Computed values

When In4SiCS2 (I-42m) is calculated with PBE0+SOC, the theoretical band gap is 1.85 eV. We ran DFT-r2SCAN on Sr5Ga2Sn (Fmmm) and found that its density of states within about 0.4 eV of the Fermi level is 0.748 states/eV per atom. When a W substitutional on Pt in L10 NiPt (substitution level 1/16) is calculated with DFT-r2SCAN, the lattice constant a is 2.703 Å, the lattice constant c is 3.577 Å, the mean distance from the doped site to its 12 nearest neighbours is 2.608 Å and the change in volume per atom is -0.403 %. When the SrAuAs (11-20) surface (P6_3/mmc) (d_slab = 11.1 Å) is calculated with DFT (LDA), the work function is 3.82 eV. When Nb12Al3Sn (Pmmm) is calculated with DFT-HSE06, the density of states within about 0.4 eV of the Fermi level is 0.910 states/eV per atom. When Na2MoCl6 (P-31m) is calculated with DFT-r2SCAN, the density is 2.698 g/cm³, the mean distance to the nearest neighbour is 2.480 Å, the lattice constant a is 6.567 Å, the lattice constant c is 5.843 Å and the mean distance from Cl to its nearest neighbour is 2.393 Å. We ran PET-OMat-S (machine-learned potential) on TaVN (P3m1) and found that its bulk modulus is 233 GPa. When a Nb substitutional on Sn in chalcopyrite ZnSnSb2 (substitution level 1/8) is calculated with DFT-HSE06 (remark: doubtful: it includes the strain energy of another functional's geometry), the substitution energy is 1.79 eV. We ran OFR2 on La4HfAs5 (I4) and found that its density of states within about 0.4 eV of the Fermi level is 0.257 states/eV per atom. We ran OFR2 on a neutral Rh-on-Ir antisite in Ti2IrRh9 (P4/mmm) (48-atom cell) and found that its density of states within about 0.4 eV of the Fermi level is 0.925 states/eV per atom. We ran DFT-HSE06 on substitutional Pt in body-centered cubic V (6.25% Pt doping) and found that its density of states within about 0.4 eV of the Fermi level is 1.047 states/eV per atom. We ran DFT-HSE06 on the Mg2Cd3Se2Te3 (010) surface (Imm2) (d_slab = 8.9 Å) and found that its theoretical band gap is 2.37 eV.